Computed values

Crystal	Space group	Method	Result
Pt2SeS	P-4m2	G0W0@r2SCAN (with r2SCAN's spin-orbit coupling added)	calculated direct bandgap Eg,dir (G0W0 with SOC) 1.10 eV; calculated G₀W₀+SOC gap difference Eg(direct) − Eg(fundamental) 0.00 eV
Pt₂Rh	I4/mmm	r2SCAN	V/N 14.9 Å³ per atom
L10 FePd	P4/mmm	r2SCAN	V/N 13.7 Å³ per atom
TaRhTe4	Pmn21	r2SCAN+rVV10	ΔHf -0.47 eV per atom